Computed values

formula, symmetry, case, functional, result
BaNd2PdO5, "P4/mbm, No. 127", at T = 300 K, r2SCAN meta-GGA, median mean free path of heat-carrying phonons 10 nm; median phonon group velocity (heat-carrying modes) 2.4 km/s; κ-weighted median phonon relaxation time 4.9 ps
InAlO3, "R-3, No. 148", at T = 300 K, r2SCAN meta-GGA, lattice contribution to the thermal conductivity parallel to a 13 W/(m K); κL along b 13 W/(m K); phonon thermal conductivity parallel to c 14 W/(m K)
CuGaTeS, "Cc, No. 9", -, r2SCAN meta-GGA, maximum Pockels coefficient r_max 6.57 pm/V; maximum n³r 195 pm/V; largest electro-optic n³r normalised to the permittivity along the field 16.0 pm/V
Co2Mn3O8, Pmn21, at 300 K, r2SCAN+U, cubic anharmonic force as a percentage of the harmonic force at classical thermal displacements 14; Γ_4ph as a percentage of Γ_total for heat-carrying phonons 4; percentage contribution of tunneling to thermal conductivity 2
Mg2CdZn2Te5, "I-4m2, No. 119", at T = 300 K, r2SCAN+rVV10, frequency below which phonons contribute 50% of κL 31 1/cm; frequency below which phonons contribute 90% of κL 74 1/cm
BaFeF4, "Cmc21, No. 36", -, HSE06 hybrid DFT, electronic contribution to the dielectric constant 2.36; refractive index n 1.54; optical birefringence 0.036; reflectivity below the band gap 0.045; electronic part of the polarisability (αel) 6.80 Å³ per formula unit
GeTe2F12, "Pnnm, No. 58", -, HSE06 hybrid DFT, electronic contribution to the dielectric constant 2.12; refractive index n 1.46; optical birefringence 0.090; reflectivity below the band gap 0.034; electronic part of the polarisability (αel) 15.9 Å³ per formula unit
Tl3AsS3, R3m, -, r2SCAN and r2SCAN+rVV10, low-frequency dielectric constant 22.4